Formula & Symmetry & Case & Method & Remark & Result \\
\hline
BaRu2BP & No. 107 & - & TM & - & N(E) within ~0.4 eV of EF 0.333 states/eV per atom \\
A15 W & - & substitutional La impurity (14-fold site), substituted fraction x = 1/32 & HSEsol & - & N(E) within ~0.4 eV of EF 0.384 states/eV per atom \\
intermetallic Zr2ScIr6Co3 & No. 12 & - & r2SCAN & - & N(E) within ~0.4 eV of EF 0.790 states/eV per atom; spin polarization near EF -15.63 %; G_Hill 97.03 GPa; Young's modulus E in the Hill approximation 253.8 GPa; largest single-site spin moment (m_max) 2.071 μ_B; ν (Hill average) 0.308 \\
barium strontium iron oxide (BaSrFe2O6) & No. 123 & neutral vacancy on the Sr sublattice, 40 atoms per supercell & MS-B86bl & - & N(E) within ~0.4 eV of EF 0.254 states/eV per atom; spin polarization near EF -18.96 %; net spin magnetization integrated over the cell 30.34 μ_B; largest single-site spin moment (m_max) 3.152 μ_B \\
intermetallic AgZnIn & No. 156 & neutral vacancy on the In sublattice, 27 atoms per supercell & LDA & doubtful & N(E) within ~0.4 eV of EF 0.334 states/eV per atom \\
Sc12GaAl3 & P4/mmm & neutral Sc vacancy (site 3 of 5), 32-atom cell & HSE06 & - & N(E) within ~0.4 eV of EF 1.020 states/eV per atom \\
intermetallic Mg2LaPt & No. 63 & In on the Mg site, substituted fraction x = 1/12 & PBEsol & - & N(E) within ~0.4 eV of EF 0.550 states/eV per atom \\
intermetallic V2Fe2PtNi3 & No. 107 & - & HSE06 & doubtful: the run may have ended in a false, metastable or unconverged electronic or spin state & N(E) within ~0.4 eV of EF 0.510 states/eV per atom; spin polarization near EF -4.10 %; largest single-site spin moment (m_max) 3.245 μ_B \\